| Formula | Symmetry | Method | Remark | Formation energy [eV per atom] |
|---|---|---|---|---|
| Sn3Zn5La2 | P-4m2, No. 115 | PET-OMat-S (machine-learned potential) | - | -0.32 |
| Ca3SeO6 | R-3, No. 148 | HSE06 | - | -2.22 |
| Eu2Au4GaGe3 | P-4m2 | r²SCAN | - | -0.59 |
| AgNaMnTe2 | F222 | GAM | doubtful: it includes the strain energy of another functional's geometry | -0.25 |
| Cd3SiS2F6 | P-3m1 | MS0 | doubtful: it includes the strain energy of another functional's geometry | -1.91 |
| NiCo2Fe5 | Cmm2, No. 35 | PBEsol | - | 0.03 |
| Al3Ni3PtCo | P4mm, No. 99 | r²SCAN | - | -0.50 |
| RhLiK2F6 | Fm-3m, No. 225 | LDA | - | -2.60 |
| SnAuSb | P3m1, No. 156 | RPA@r2SCAN | doubtful: it includes the strain energy of another functional's geometry | -0.02 |
| ScMn2B6 | Immm | SevenNet-l3i5 (machine-learned potential) | - | -0.56 |
| ZnPbSe2 | P4/mmm, No. 123 | MACE-MPA-0 (machine-learned potential) | - | -0.34 |
| IrRuLaAsP | C2221, No. 20 | LDA | doubtful: it includes the strain energy of another functional's geometry | -0.90 |
| Al6GaBN8 | P3m1, No. 156 | HSE06 | - | -1.21 |
| C2H8Cl2N4Se2Zn | P-1, No. 2 | MACE-MPA-0+D3(BJ) (machine-learned potential) | - | -0.49 |
| Al3Cu3Ir | R3m, No. 160 | SevenNet-l3i5 (machine-learned potential) | - | -0.27 |
| MnNbTa | Imma, No. 74 | SevenNet-l3i5 (machine-learned potential) | - | 0.01 |
| Pb4SSeTe2 | C2/m | WC | doubtful: it includes the strain energy of another functional's geometry | -0.44 |
| Ag5Si | Amm2, No. 38 | r²SCAN | - | 0.15 |
| In3CuAg8 | P3m1, No. 156 | MS-B86bl | - | 0.08 |
| Cu2ZnHfS4 | Pmn21 | BLYP | doubtful: it includes the strain energy of another functional's geometry | -0.95 |
| HfSc2As3 | I4/mmm, No. 139 | LDA | doubtful: it includes the strain energy of another functional's geometry | -1.33 |
| ordered AlAs0.125P0.375Sb0.5 | C2, No. 5 | SOGGA11 | doubtful: it includes the strain energy of another functional's geometry | -0.45 |
| Li8Si | I4/mmm | RPA@r2SCAN | - | -0.08 |
| Cu7Ag | Fm-3m, No. 225 | r²SCAN | - | 0.07 |
| CdBr3 | C2, No. 5 | HSE06 | doubtful: it includes the strain energy of another functional's geometry | -0.77 |
| C4H10Te | P1, No. 1 | optB88-vdW | doubtful: it includes the strain energy of another functional's geometry | -0.10 |
| Sn3Ni8 | C2/m, No. 12 | MS0 | doubtful: it includes the strain energy of another functional's geometry | -0.13 |
| Al7As4Sb3 | R3, No. 146 | SevenNet-l3i5 (machine-learned potential) | - | -0.33 |
| AlNaSe2 | I-42d, No. 122 | r²SCAN | - | -1.23 |
| rock-salt GeC | - | MS2 | doubtful: it includes the strain energy of another functional's geometry | 1.23 |
| AlMn2CrB4 | Pmmm, No. 47 | OFR2 | doubtful: it includes the strain energy of another functional's geometry | -0.41 |
| Pd4Mn3 | C2/m, No. 12 | PET-OMat-S (machine-learned potential) | not the ground state | -0.14 |